## Ni5B2 [C2/c]
r2SCAN results
shear modulus of elasticity: 86 GPa
tensile modulus: 232 GPa

## Tb2Ni2Zn [Immm]
r2SCAN results
shear modulus of elasticity: 34 GPa
tensile modulus: 90 GPa

## WV8In7O28 [C2]
r2SCAN+U results
shear modulus of elasticity: 44 GPa
tensile modulus: 120 GPa

## CdCu2SiO4 [Pc]
r2SCAN results
shear modulus of elasticity: 30 GPa
tensile modulus: 82 GPa

## MnNi4Zn3 [I4/mmm]
r2SCAN results
shear modulus of elasticity: 50 GPa
tensile modulus: 135 GPa

## Rh2InTe [P21/c]
r2SCAN results
shear modulus of elasticity: 51 GPa
tensile modulus: 134 GPa

## Fe5ZrSi3 [P4/mmm]
r2SCAN results
shear modulus of elasticity: 79 GPa
tensile modulus: 206 GPa

## LiGe [I41/a]
r2SCAN+rVV10 results
shear modulus of elasticity: 28 GPa
tensile modulus: 70 GPa

## MnCoGa [P-3m1]
r2SCAN results
shear modulus of elasticity: 64 GPa
tensile modulus: 165 GPa

## RhSbSe [P213]
r2SCAN results
shear modulus of elasticity: 75 GPa
tensile modulus: 187 GPa

## OsTa4 [R-3m]
r2SCAN results
shear modulus of elasticity: 92 GPa
tensile modulus: 244 GPa

## Ga2TiMg [P4/mmm]
r2SCAN results
shear modulus of elasticity: 69 GPa
tensile modulus: 163 GPa

## HgMg3Te4 [I-42m]
r2SCAN+rVV10 results
shear modulus of elasticity: 13 GPa
tensile modulus: 35 GPa

## IrCa16Si7O32 [Cm]
r2SCAN results
shear modulus of elasticity: 48 GPa
tensile modulus: 124 GPa

## In3Pt2Ca [C2/m]
r2SCAN results
shear modulus of elasticity: 18 GPa
tensile modulus: 50 GPa

## V2TiO4 [C2/m]
r2SCAN+rVV10 results
shear modulus of elasticity: 92 GPa
tensile modulus: 234 GPa